{"compound": "clean Re(0001)", "system": "reaction WF6 → WF5* + F* (dissociative adsorption), 1.05 nm² surface cell", "method": "r2SCAN+rVV10", "remark": "the saddle covers only a later part of the step", "Bader charge on the reacting Re atom in the transition state [e]": 0.14, "Bader charge on the reacting W atom in the transition state [e]": 2.55, "Bader charge on the reacting F atom in the transition state [e]": -0.68}
{"compound": "HfZrO4", "space_group": "Pc", "system": "Sr on Hf's site next to Ti on Hf's site, polar orthorhombic phase, Hf and Zr in alternate (001) planes, charge -1, spin 1/2, about C1 symmetry, nucleus: Ti with 6 O at 1.77 to 2.22 Å, part of the defect, 3.87 Å from the atom with the most spin", "method": "DD-PBE0 on HSE06 geometries", "remark": "not checked against measurements; this charge is never the stable one", "e²qQ/h of ⁴⁷Ti [MHz]": -35.7}
{"compound": "Y–Gd co-doped polar o-phase ZrO₂ (Pca2_1) with Y on 3.12% and Gd on 3.12% of cation sites, compensated by vacancies on 1.56% of O sites", "system": "at zero stress, one Zr₃₀YGdO₆₃ SQS realization, spatially uniform switching, roles of polar and spacer layers exchanged", "method": "r2SCAN+rVV10", "remark": "4f levels left out", "transition-state cell volume normalised by the number of cation sites [Å^3]": 34.29, "calculated band-gap energy (at the transition state) [eV]": 3.99}
{"compound": "I-covered ZrN(100) at a coverage of 1.2 I atoms/nm², starting from the clean surface", "system": "reaction I(g) → I(surface), 0.84 nm² surface cell", "method": "r2SCAN+rVV10", "remark": "not checked against measurements", "average reaction energy from zero to this coverage [eV]": -3.86}
{"compound": "non-crystalline GeSe", "system": "reaction Ge-Se + HF → Ge-F + H-Se of one molecule with one Ge-Se bond, attack on Ge bonded to 2 Se and 2 Ge, at one 2.37 Å bond chosen for a low-energy TS, the leaving Se linking 2 Ge at 113°", "method": "PBE0-D3(BJ) on r2SCAN+rVV10 geometries", "remark": "not checked against measurements; a learned potential made the glass", "E(pre-reaction complex) − E(empty glass) − E(free molecule) [eV]": -0.28}
{"compound": "amorphous indium gallium zinc oxide with an atomic ratio of In:Ga:Zn = 10:1:1", "system": "O atom (of those within 4 Å) whose 1s level changes most at an O vacancy (charge +2)", "method": "HSE06 ΔSCF on r2SCAN geometries", "remark": "not checked against measurements; a learned potential made the glass; without the cell's charged background, about 0.2 eV higher per unit of positive charge; some sites aren't minima in HSE06; some sites include a lasting rearrangement of the glass", "average O 1s chemical shift for oxygen bonded to 4 In (10 sites, relative to the mean oxygen binding energy in the defect-free film) [eV]": 0.30}
{"compound": "an extra Ni atom in phosphosilicate glass with one P to eight Si", "system": "charge -1, Fermi level at mid-gap, mean over cells' lowest sites", "method": "r2SCAN", "remark": "not checked against measurements; the glass is a bond-switching model", "E_sol (ref. bulk Ni) [eV]": 3.29, "insertion energy relative to an isolated Ni atom [eV]": -1.30}
{"compound": "clean Ge(001)-2×1", "system": "reaction B2H6(g) → BH3* + BH3* (dissociative adsorption; the two halves go to neighbouring atoms of two dimers in one row) at whichever two nearby dimer atoms give the lowest path (bare Ge and bare Ge), 2.56 nm² cell", "method": "r2SCAN+rVV10", "ΔZPE(Ea) from an intermediate state [eV]": -0.10, "ΔE_ZPE of the TS with respect to the separated reactants [eV]": -0.14, "change in the pre-reaction adsorption energy on including ZPE [eV]": 0.02, "change in zero-point energy from the separated reactants to the product [eV]": -0.12}
{"compound": "RhAl", "space_group": "Pm-3m", "system": "Ru_Rh, chemical potentials bounded by the elemental phases or spontaneous vacancy formation, competing compounds not considered", "method": "RPBE on r2SCAN geometries", "remark": "not checked against measurements", "Ru impurity formation energy in the Rh-rich limit, referenced to bulk Ru [eV]": 0.10, "Ru impurity formation energy in the Al-rich limit, referenced to bulk Ru [eV]": -1.48}
{"compound": "Ta(110) with 3.3 F/nm² on the terrace", "system": "etch step *TaOF + *F → TaOF2(g) (the Ta is an adatom, and takes F from the terrace), 1.23 nm² surface cell", "method": "transition-state theory on RPBE//r2SCAN+rVV10", "remark": "not checked against measurements; its electronic state is in doubt; the products lie above the transition state", "lg(k/s⁻¹) for passage over the barrier at 25 °C": -4.8, "lg(k/s⁻¹) for passage over the barrier at 250 °C": 2.8, "lg(k/s⁻¹) for passage over the barrier at 600 °C": 6.8}
{"compound": "amorphous indium gallium zinc oxide with an atomic ratio of In:Ga:Zn = 1:3:6", "system": "Zn atom (bonded to 3 O; to 4 O without the defect; 2.32 Å from the defect) at interstitial H (charge -1; as a hydroxyl; nearest metals Zn at 2.3 Å, Zn at 2.3 Å, Zn at 2.6 Å, Zn at 2.7 Å and In at 2.8 Å)", "method": "r2SCAN", "remark": "not checked against measurements; a learned potential made the glass; metals trap two of the electrons, and in HSE06 such forms are almost never as stable as charge +1; without the cell's charged background, about 0.2 eV higher per unit of positive charge; with the core hole its sign may differ", "initial-state Zn 1s core-level shift (CLS) from the mean Zn binding energy in the defect-free film [eV]": 0.68, "ΔEB(Zn 1s, initial state) with respect to the same site in the defect-free cell [eV]": 0.90}
{"compound": "Sb_4 cluster on 1L-MoSe₂", "system": "prior to any reaction with the substrate", "method": "r2SCAN+rVV10", "remark": "this method missed its lab check", "energy difference between heaped or upright and flat-lying structures (former minus latter) [eV]": -1.62}
{"compound": "V_O–NH complex near the a-Al₂O₃/β-Ga₂O₃(-201) interface", "system": "1.1 Å into the a-Al₂O₃ from interface 1", "method": "TASK", "remark": "one site in one model; one charge is only metastable; the glass itself may hold the carrier; the passivant doesn't stay bonded at the defect; includes a wider rearrangement of the stack; the same calculation in HSE06 missed its lab check", "(+6/+3) charge-state transition level above the valence-band edge of β-Ga₂O₃ [eV]": -0.24, "(+3/0) charge-state transition level above the valence-band edge of β-Ga₂O₃ [eV]": 0.45}
{"compound": "BN", "space_group": "F-43m", "system": "Sc_B", "method": "DD-RSH-CAM", "photoluminescence linewidth at 300 K for recombination of a conduction-band electron with the defect in charge state +1 [eV]": 0.71}
{"compound": "amorphous InGaZnO₄ (a-InGaZnO₄)", "system": "Ga atom (with a share of the trapped electrons; neighbours O at 1.83, 1.86 and 1.87 Å; nearest metal In at 2.75 Å; 1.43 Å from the defect) at an O vacancy with one H 4.0 Å away (charge -1; as H on metal; the missing O was bonded to 1 In, 1 Ga and 1 Zn; the metals nearest to the vacant site are Ga at 1.4 Å, In at 1.7 Å, Zn at 2.2 Å, Zn at 3.3 Å and In at 3.5 Å)", "method": "LAK on r2SCAN geometries", "remark": "such values missed their lab check; a learned potential made the glass; metals trap two of the electrons, and in HSE06 such forms are almost never as stable as charge +1", "NQCC C_Q for Ga-71 [MHz]": -11.0, "quadrupolar asymmetry": 0.22}
{"compound": "tin at a coherent Σ3 (111)[1-10] twin boundary in face-centered cubic rhodium", "system": "substitutional at Rh site, 5.33 solute atoms/nm²", "method": "r2SCAN + Landauer transport", "remark": "this method missed its lab check on pure metals' clean boundaries; the solute hardly binds there; the solute's site lies off the boundary plane; may not be converged", "increase in resistance-area product over the clean boundary [fΩ m²]": 0.309, "AR [fΩ m²]": 0.383, "1 − T̄ (T̄ = mean electron transmission probability) [%]": 46.0, "G/A (Landauer) [×10¹⁵ S/m²]": 1.201}
{"compound": "rhombohedral BaTiO₃", "system": "Ni_Ba", "method": "r2SCAN", "remark": "this charge state isn't settled", "QTAIM charge of the Ni atom with the defect in the 0 charge state [e]": 1.22}
{"compound": "gas-phase reaction of the rhodium amidinate complex Rh(Me-amd)(CO)₂ with NH₂ to form Rh(CH₃NC(CH₂)NCH₃)(CO)₂ and NH₃", "system": "Me-amd: N,N'-dimethylacetamidinate", "method": "PBE0-D3(BJ)//ωB97X-D3(BJ)", "remark": "the same calculation in ωB97M-V missed its lab check on transition metals' reaction enthalpies", "enthalpy of reaction at 298 K [kJ mol⁻¹]": -47.2}
{"compound": "SiBr₂I₂ adsorbed on tetragonal MoSi₂(110) with mixed Mo/Si termination", "method": "optB88-vdW//rev-vdW-DF2", "remark": "the same calculation in rev-vdW-DF2 missed its lab check on binding energies", "ΔG_ads (harmonic approximation, 200 °C, 10 Pa) [eV]": -1.63, "ΔG_ads (harmonic approximation, 300 °C, 10 Pa) [eV]": -1.36, "ΔG_ads (harmonic approximation, 400 °C, 10 Pa) [eV]": -1.09}
{"compound": "vacant O site near the amorphous Al₂O₃/monolayer WSe₂ interface", "system": "1.7 Å into the amorphous Al2O3 from interface 1, total charge +2, reaction: H in the O vacancy + H on a nearby anion → the vacancy + H2", "method": "r2SCAN+rVV10", "remark": "one path at one site in one model; may include a change elsewhere in the stack; an end point may not be fully relaxed; the reactants have a lower arrangement; not checked against measurements", "ΔE_rxn [eV]": -1.15}
{"compound": "antipolar orthorhombic (Pbca) ZrO2 with Mg on 6.25% of the cation sites and Mo on 6.25% of the cation sites", "system": "stress-free, one quasi-random Zr28Mg2Mo2O64 cell", "method": "HSE06 on r2SCAN+rVV10 geometries", "remark": "not checked against measurements", "highest occupied electronic level measured from that of the polar Pca2_1 structure, with energies lined up at the anions [eV]": -0.12, "anion-aligned conduction band edge, with the polar Pca21 phase's conduction band edge as zero [eV]": -0.07}
{"compound": "α-cristobalite SiO₂(101) with a single-silanol density of 4.9 nm⁻²", "system": "band of the bend of OH bonded to Si (mixed with the Si-O stretch of OH bonded to Si; motion of the slab's own bonds; the higher in wavenumber of 2 such; 2 modes per cell) at the reacting site after the step O-SiMe3* + AlCl3 → O-AlCl2* + SiMe3Cl (earlier: SiMe3(NMe2) binds at O-H and loses NMe2 as HNMe2), cell area 1.6 nm²", "method": "rev-vdW-DF2", "remark": "such values missed their lab check in r2SCAN+rVV10; the product may have lower forms", "intensity-weighted centroid of the harmonic frequencies [cm⁻¹]": 969}
{"compound": "elementary step Al(CH₃)₃* → Al(CH₃)₂* + CH₃* over Mo(321) in the presence of 3.0 preadsorbed (CH₃)₃CN species per nm²", "system": "surface cell area 1.67 nm²", "method": "harmonic transition-state theory on RPBE//rev-vdW-DF2", "remark": "it may split as it lands; the layer has a lower arrangement that the search missed; the layer rearranges into a higher form than its reference, and a lower one may exist; the search may have missed a lower arrangement of the layer; may be too fast, as any rise to the separated fragments isn't counted; the reactant is unbound in this method, so this means little", "base-10 logarithm of the forward reaction rate constant in s⁻¹ at 200 °C": 3.2, "base-10 logarithm of the forward reaction rate constant in s⁻¹ at 300 °C": 4.9, "base-10 logarithm of the forward reaction rate constant in s⁻¹ at 400 °C": 6.1}
{"compound": "Ru(tmm) adsorbed on Al/Ru-terminated RuAl(110)", "system": "tmm: trimethylenemethane", "method": "rev-vdW-DF2", "q_Bader(ads) [e]": -0.90, "work function shift on adsorption at 1 adsorbate per 1.01 nm² [eV]": -0.73, "ω_max of the adsorbate (harmonic) [cm⁻¹]": 3083}
{"compound": "monoclinic HfO₂", "space_group": "P2₁/c", "system": "(W_Hf + La_Hf) complex, charge -2, spin 3/2, about C1 symmetry, nucleus: Hf with 7 O at 2.01 to 2.25 Å, 3.87 Å from the atom with the most spin", "method": "r2SCAN on HSE06 geometries", "remark": "hardly checked against measurements for such a metal; the isotropic part lacks core polarization", "isotropic hyperfine coupling constant of ¹⁷⁷Hf [MHz]": 4.55, "¹⁷⁷Hf dipolar HFC A_dip (A∥ = A_iso + 2A_dip) [MHz]": -0.36}
{"compound": "tetragonal (P4mm) PbZr₀.₅Ti₀.₅O₃(001) sandwiched between short-circuited Pd(001) electrodes", "system": "16 cation planes thick, ending in (Zr,Ti)O2 below and PbO above, ordered alloy, fcc Pd strained to fit the film, single domain, polarized away from the top interface", "method": "r2SCAN+rVV10", "remark": "not checked against measurements; an interface reacted", "Ez in the film (+z along the out-of-plane polarization) [MV/cm]": -3.8}
{"compound": "clean Nb(110)", "system": "ordered monolayer of the phosphonic acid C18H39O3P (R-PO(OH)2 → RPO3H* + ½ H2, R = octadecyl), surface density 5.21 molecules per nm², 2 in each cell", "method": "BEEF-vdW on rev-vdW-DF2 geometries", "remark": "not checked against measurements", "ΔE_rxn per molecule (vs uncoated surface + gas, negative if favourable) [eV]": -3.58, "work function of the bare surface [eV]": 4.68}
{"compound": "In-Zn-O in the amorphous phase (In:Zn at. ratio 1:2)", "system": "O atom (of a hydroxyl; neighbours In at 2.10 Å (which has 6 O), Zn at 2.11 Å (4 O), Zn at 2.43 Å (5 O); H at 0.968 Å; 0.97 Å from the defect) at interstitial H (charge +1; as a hydroxyl; nearest metals Zn at 2.5 Å, In at 2.6 Å, Zn at 2.6 Å, Zn at 2.6 Å and In at 3.0 Å)", "method": "LAK with a full core hole on r2SCAN geometries", "remark": "such values missed their lab check; a learned potential made the glass; includes a lasting rearrangement of the glass", "O K-edge absorption onset shift relative to the same atom without the defect [eV]": 1.88, "shift of the intensity-weighted mean energy of the O K-edge absorption vs. the same atom with the defect absent [eV]": 0.63}
{"compound": "VSi2", "space_group": "P6222", "system": "Br trapped at a vacancy of Si", "method": "RPBE on rescaled r2SCAN geometries", "remark": "not checked against measurements; the lowest interstitial has a host atom off its site, which may take a high barrier to reach; in the undisturbed crystal it would dissolve less, bind to vacancies much more strongly and perhaps move faster", "log₁₀ cv for 50% Br trapping at 100 °C (cv in vacancies per host atom)": -84.5, "log₁₀ cv for 50% Br trapping at 400 °C (cv in vacancies per host atom)": -46.8, "log₁₀ cv for 50% Br trapping at 800 °C (cv in vacancies per host atom)": -29.2}
{"compound": "NbSi2", "space_group": "P6222", "system": "Fe migration by the vacancy mechanism, on Nb's site, paired with a vacancy of Nb", "method": "optB86b-vdW on r2SCAN geometries", "Fe magnetic moment at the saddle point [μB]": 0}
{"compound": "OsSi", "space_group": "Pm-3m", "system": "unsupported 3.95-nm-thick nanosheet with (110) faces, made, 19 atomic layers thick, [001] transport at 300 K, states projected onto atom-centered spheres", "method": "r2SCAN", "fraction of the ballistic conductance carried by surface states (more than 75% of their weight within 5 Å of the surface) [%]": 24}
{"compound": "diamond(100)-(2×1), with one H on each dimer atom", "system": "etch step (*C)2(*CH)CH + HCl(g) → (*C)(*CH)CHCl + *CH (HCl breaking the C-C back bond), 1.01 nm² cell", "method": "RPBE//r2SCAN+rVV10", "remark": "r2SCAN+rVV10 missed its lab check on barriers", "activation energy from the adsorbed state [eV]": 4.20, "ΔE‡ measured from the separated reactants [eV]": 4.27, "Ea,rev [eV]": 0.24, "overall reaction barrier, taken as the greatest climb from any state to one after it [eV]": 4.27}